Simulation summary

rev-vdW-DF2 on r²SCAN+rVV10 geometries run on SiO2 (amorphous, low density), reaction Si-O + NH3 → Si-NH2 + H-O of one molecule with one Si-O bond, 3 typical bonds, averaged (remark: barely checked against measurements; the glass is a bond-switching model; probably about 0.2 eV too low, to judge by coupled cluster on molecules; at some sites the starting state may be no true minimum; at some sites it includes the molecule's move from another atom, where it may react more easily) finished: activation barrier (from the molecule's lowest state beside the bond) = 1.99 eV